Simulation summary

TASK run on O_i near the o-Hf₀.₅Zr₀.₅O₂(100)/a-SiO₂ interface, 0.1 Å into the orthorhombic Hf0.5Zr0.5O2 from interface 1, bonded to 2 Hf + 1 Zr at charge +1, bonded to 1 Hf + 1 Si + 1 Zr at charge -2 (remark: one site in one model; a metastable level in HSE06; the defect moves or rebonds away from this site; the same calculation in HSE06 missed its lab check) finished: transition level above valence band of orthorhombic Hf0.5Zr0.5O2 (0/-1) = 1.71 eV, transition level above valence band of orthorhombic Hf0.5Zr0.5O2 (-1/-2) = 0.57 eV